{"formula": "V at the coincidence interface of Cu(111) with N-terminated WC-type TaN(0001)", "case": "most stable site, one solute atom per 0.66 nm², matched at 4:3 surface cells, rotated by 30°, TaN strained by -0.6% and -0.6%", "xc": "r²SCAN", "remark": "an idealized interface, with no sites tried inside the TaN; the two sides sheared, so it depends on the coverage", "shortest V-N distance from the solute [Å]": 1.85, "shortest V-Cu distance from the solute [Å]": 2.53, "Bader charge of the V solute [e]": 1.52, "Hirshfeld magnetic moment of the V solute [μB]": 0.00, "Voronoi volume of the V solute [Å³]": 10.5}